Calculated properties

Crystal; Case; Method; Remark; Lowest segregation energy, referenced to an interstitial site in bulk Rh (negative values favour segregation) [eV]
C-doped Σ3 (111)[1-10] symmetric tilt grain boundary of fcc Rh; areal solute density 1/0.75 nm⁻²; r2SCAN meta-GGA; this method missed its lab check; 0.00